DFT results

| crystal | symmetry | method | remark | result |
|---|---|---|---|---|
| MgV4O10 | P-1 | Boltzmann equation in r2SCAN+U | without scattering by spins | ratio of maximum to minimum directional lattice thermal conductivity at 300 K from the Boltzmann transport equation with r2SCAN+U 1.52; minimum over directions of the lattice thermal conductivity κ<sub>l</sub> at 300 K from Boltzmann transport using r2SCAN with a Hubbard U correction 6.98 W m-1 K-1; Tr(κ<sub>ph</sub>)/3 at 300 K from the phonon Boltzmann equation at the r2SCAN+U level 9.01 W m-1 K-1 |
| ZnMnSi2O6 | C2/c | r²SCAN | - | frequency of the lowest-lying optic mode at the zone centre 79 cm-1 |